{"formula": "solid FeNi2(acac)3(hfac)4", "case": "molecular crystal, space group P21, 2 formula units per primitive cell, an ordered model of a disordered crystal", "xc": "r2SCAN+rVV10//rev-vdW-DF2", "remark": "the same calculation in rev-vdW-DF2 missed its lab check on differences between like compounds", "static sublimation energy (no vibrations) [kJ/mol]": 226.1, "sublimation enthalpy at 298 K (estimated as the static energy minus 2RT) [kJ/mol]": 221.2}
{"formula": "niobium trialuminide", "sg": "No. 139", "case": "In diffusing by the vacancy mechanism, substitutional on the Al site, paired with V_Al", "xc": "r2SCAN meta-GGA", "Bader charge of In (at the transition state) [e]": -0.74, "magnetic moment of In (at the transition state) [μB]": 0, "relaxation volume (at the transition state) [Å³]": 5.2, "shortest In-Al distance (at the transition state) [Å]": 2.75, "shortest In-Nb distance (at the transition state) [Å]": 2.88}
{"formula": "polar orthorhombic (Pca21) HfO2 with Sc on 6.25% of the cation sites and compensating vacancies on 1.56% of the O sites", "case": "(111) film at +1% biaxial strain, one quasi-random Hf30Sc2O63 cell, uniform polarization reversal with oxygen crossing the cation planes, through Pbcm", "xc": "r2SCAN+rVV10", "remark": "not checked against measurements", "switching barrier [meV per formula unit]": 172.7, "energy of the reversed state relative to the start, with the dopants left in place [meV per formula unit]": -1.1, "spontaneous polarization (half the charge switched along c) [μC/cm²]": 68.7, "spontaneous polarization (normal to the film) [μC/cm²]": 39.5}
{"formula": "protolytic cleavage of a ligand from HfF₄ by (CH₃)₂NNH₂ yielding Hf(CH₃N(CH₃)NH)F₃ and HF in the gas phase", "xc": "CCSD(T)//ωB97X-D3(BJ)", "remark": "the same calculation in ωB97M-V missed its lab check on transition metals' reaction enthalpies", "reaction enthalpy at 298 K [kJ/mol]": 38.8}
{"formula": "a-Al₂O₃/a-SiO₂ interface with a nearby oxygen vacancy", "case": "6.1 Å into the amorphous SiO2 from interface 1, total charge 0, reaction: among the atoms of Si-Si + a free H atom, a step that forms Si-H", "xc": "r2SCAN meta-GGA", "remark": "one path at one site in one model; a more direct path may be much lower; may include a change elsewhere in the stack; the start is hardly a minimum; not checked against measurements", "forward barrier [eV]": 0.01}
{"formula": "gas-phase dissociative ionization e⁻ + TiF2(NMe2) → TiF2 + NMe2⁺ (rearranged) + 2 e⁻", "xc": "PBE0-D3(BJ)//ωB97X-D3(BJ)", "remark": "not checked against measurements", "thermochemical threshold energy at 0 K [eV]": 9.47}
{"formula": "the gas-phase ligand exchange PtCl2(CO)2 + In(CH3)3 → Pt(CH3)Cl(CO)2 + In(CH3)2Cl", "xc": "r2SCAN-D4//ωB97X-D3(BJ)", "remark": "not checked against measurements", "activation enthalpy at 298 K (from separated reactants, singlet path) [kJ/mol]": 19.3}
{"formula": "reaction N2H4* → 2 NH2* on Ru(0001) precovered with 1.3 cod per nm²", "case": "1.59 nm² cell, cod: 1,5-cyclooctadiene", "xc": "rev-vdW-DF2", "N-N distance in the transition state (breaking bond) [Å]": 1.87, "magnitude of the transition state's imaginary frequency (rigid slab) [cm-1]": 407, "net Bader charge on the adsorbate in the transition state [e]": -0.15, "zero-point correction to the forward barrier [eV]": -0.10}
{"formula": "Sb(C₃H₂O₄)(OH)₄⁻ (aq)", "case": "octahedral, singlet, ligand bound by 2 carboxyl O; ligand, in any protonation state: malonate", "xc": "B3LYP-D4/C-PCM with no outer waters", "bond length from Sb to the ligand's carboxyl O [Å]": 2.085, "shortest bond length from Sb to hydroxide [Å]": 1.983, "longest bond length from Sb to hydroxide [Å]": 1.995}
{"formula": "4H-carborundum", "case": "complex of F on the C site and a C vacancy defect, 4H, q = +2, C1 defect symmetry", "xc": "RPBE at r2SCAN's lattice", "mean distance from F to 2 Si neighbours (for the defect's F, 96-site cell, one k-point) [Å]": 1.953}
{"formula": "Al(iPr-amd)(CH3)2 adsorbed on Al/Cu-terminated η2-CuAl(001) (axes b < c < a)", "case": "iPr-amd: N,N'-diisopropylacetamidinate", "xc": "r2SCAN+rVV10//rev-vdW-DF2", "remark": "the same calculation in rev-vdW-DF2 missed its lab check on binding energies", "harmonic free energy of adsorption at 10 Pa (200 °C) [eV]": 0.44, "harmonic free energy of adsorption at 10 Pa (300 °C) [eV]": 0.81, "harmonic free energy of adsorption at 10 Pa (400 °C) [eV]": 1.17}
{"formula": "Al(N(CH3)2)3 adsorbed on Al-terminated RuAl(100) precovered with 1.9 dmbd per nm²", "case": "1.61 nm² cell, dmbd: 2,3-dimethylbutadiene", "xc": "rev-vdW-DF2", "net Bader charge on the adsorbate [e]": -0.02, "work function change on adsorption [eV]": 0.01, "highest harmonic wavenumber of the adsorbate [cm-1]": 3010}
{"formula": "diffusion of the pair of substitutional S and a vacancy on Si sites along the (011) twin boundary in MnP-type NiSi", "xc": "RPBE", "remark": "not checked against measurements", "segregation energy from the same defect in bulk NiSi (negative if bound) [eV]": -0.24}
{"formula": "a 5-atom Co cluster on α-cristobalite SiO2(101) with 4.9 Cl per nm²", "case": "lowest form found, unreacted with the surface", "xc": "r2SCAN+rVV10", "remark": "this method missed its lab check; rests on an intact structure that is metastable against reacting with the surface; the heaped form may be barely stable, or a saddle", "binding energy per atom against free atoms (positive if bound) [eV]": 2.31, "energy to split into adsorbed clusters of 3 and 2 atoms [eV]": 3.31}
{"formula": "gas-phase ligand-exchange reaction TaH₃F₂ + BH₃ → TaH₄F + BH₂F", "xc": "ωB97X-D3(BJ)", "Ta-H distance (new bond in the first product) [Å]": 1.76, "Ta-H Mayer bond order (new bond in the first product)": 0.97, "Hirshfeld charge on the Ta in the first product [e]": 0.68, "B-F distance (new bond in the second product) [Å]": 1.32, "B-F Mayer bond order (new bond in the second product)": 1.21, "Hirshfeld charge on the B in the second product [e]": 0.26}
{"formula": "the reaction CoCp(CO)2* → CoCp(CO)* + CO* on Co/Si-terminated CoSi(100) precovered with 6.4 Cl per nm²", "case": "1.56 nm² cell", "xc": "harmonic transition-state theory on RPBE//rev-vdW-DF2", "remark": "the barrier may be too high, as the path starts above the reactants' lowest state; any barrier to entering the layer is left out; may be too fast, as any rise to the separated fragments isn't counted", "log10 of the reaction probability per collision from the gas (300 °C, if the layer doesn't block it)": -25.8}
{"formula": "zinc-blende GaAs", "sg": "F-43m", "case": "interstitial B, charge -1", "xc": "HSE06 (partly with r2SCAN force constants) + T-matrix", "remark": "not checked against measurements; the defect's scattering is probably a little low; a charged defect's resonance can depend on the cell's size; from a small supercell, whose images affect the defect strongly", "lowest resonant phonon-scattering frequency (sharp or broad, from the scattering phase shifts) [THz]": 1.7}
{"formula": "a-In-Zn-O (cation ratio In:Zn = 5:1)", "case": "In atom (bonded to 5 O; 2.57 Å from the defect) at an O vacancy (charge +2; the missing O was bonded to 3 In and 1 Zn; nearest metals Zn at 2.1 Å, In at 2.4 Å, In at 2.5 Å, In at 2.6 Å and In at 3.1 Å)", "xc": "r2SCAN meta-GGA", "remark": "such values missed their lab check, which had only other elements; a learned potential made the glass; the sign means little, as η is near 1", "quadrupole coupling C_Q of ¹¹⁵In [MHz]": 167, "field-gradient asymmetry η": 0.95}
{"formula": "O vacancy with 2 N in place of 2 O beside it near the interface of Al2O3 on GaN(0001)", "case": "0.8 Å deep in a-Al₂O₃ on Ga-face GaN (0001), interface 1", "xc": "TASK", "remark": "one site in one model; a metastable level in HSE06; the glass itself may hold the carrier; involves a charge at which two N have bonded as N2 or its anion; the defect moves or rebonds away from this site; includes a wider rearrangement of the stack; the same calculation in HSE06 missed its lab check", "transition level above valence band of GaN (+3/+2) [eV]": 0.56, "transition level above valence band of GaN (+2/+1) [eV]": 0.49}
{"formula": "Nb diffusion along the Σ3 (112)[1-10] symmetric tilt grain boundary in bcc Mo", "xc": "DFT (PBEsol)", "remark": "the same calculation in r2SCAN missed its lab check", "segregation energy from its most stable site in bulk Mo (negative if bound) [eV]": 0.05}
{"formula": "amorphous In-Ga-Zn-O (In:Ga:Zn = 4:2:3)", "case": "O atom (bonded to 2 In and 1 Ga; 3.10 Å from the defect) at an O vacancy (charge +2; the missing O was bonded to 1 In, 1 Ga and 1 Zn; nearest metals In at 2.3 Å, Zn at 2.7 Å, Zn at 2.7 Å, Ga at 3.2 Å and Ga at 3.4 Å)", "xc": "HSE06 on r2SCAN geometries", "remark": "such values missed their lab check; a learned potential made the glass; includes a lasting rearrangement of the glass", "quadrupole coupling C_Q of ¹⁷O [MHz]": 5.18}
{"formula": "O-site Cl dopant in amorphous InGaZnO (In/Ga/Zn = 5/1/6)", "case": "average over sites", "xc": "r2SCAN + transition-state theory", "remark": "a learned potential made the glass; not checked against measurements; a lower hop is often missed; one hop doesn't show how mobile it is", "log10 of the lowest-barrier hop's rate per second (charge +1, Cl moves to another place, at 100 °C)": -6.4, "log10 of the lowest-barrier hop's rate per second (charge +1, Cl moves to another place, at 250 °C)": -0.8, "log10 of the lowest-barrier hop's rate per second (charge +1, Cl moves to another place, at 400 °C)": 2.3}
{"formula": "a-Ga-Zn-O (cation ratio Ga:Zn = 1:2)", "case": "O atom (bonded to 4 Zn; 3.25 Å from the defect) at interstitial H (charge +1; as a hydroxyl; nearest metals Zn at 2.2 Å, Ga at 2.5 Å, Zn at 2.5 Å, Zn at 2.9 Å and Ga at 3.0 Å)", "xc": "r2SCAN meta-GGA", "remark": "not checked against measurements; a learned potential made the glass; without the cell's charged background, about 0.2 eV higher per unit of positive charge; with the core hole its sign may differ", "initial-state O 1s binding-energy shift (relative to its element's mean in the defect-free film) [eV]": -0.10, "initial-state O 1s binding-energy shift (relative to the same atom without the defect) [eV]": 0.03}
{"formula": "zinc monoxide", "case": "As on the Zn site, spin state with total moment 0 μB for defect charge +3 and 1 μB for defect charge +2", "xc": "HSE06 hybrid DFT", "remark": "one charge is never the lowest (negative U)", "transition level above valence band (+3/+2) [eV]": 2.17, "transition level below conduction band (+3/+2) [eV]": 0.38}